Computed values

With r²SCAN, we obtain for TaLaO₄ (C2/c) an elastic constant (C11) of 248 GPa, an elastic constant (C12) of 68.5 GPa, an elastic constant (C13) of 117 GPa, an elastic constant (C22) of 186 GPa, an elastic constant (C23) of 102 GPa and an elastic constant (C33) of 255 GPa.

With r²SCAN, we obtain for ZnCaCs₂F₆ (P3̄m1) an energy above hull of 84 meV/atom, a cohesive energy of 4.21 eV/atom and a density of 3.99 g/cm³.

Calculations on Ti₈C₄O₃N (R3̄m) with r²SCAN yield a nearest neighbours (Ti–C) of 2.09 Å, a nearest neighbours (Ti–N) of 2.16 Å and a nearest neighbours (Ti–O) of 2.21 Å.

Calculations on GdK₂F₅ (Pnma) with r²SCAN yield an electrons per atom (filled shells, K 3p) of 6.0, a band centre from the valence band top (filled shells, K 3p) of -9.59 eV, an electrons per atom (filled shells, Gd 5d) of 1.0, a band centre from the valence band top (filled shells, Gd 5d) of -2.11 eV, an electrons per atom (filled shells, Gd 4f) of 7.1 and a band centre from the valence band top (filled shells, Gd 4f) of -0.67 eV.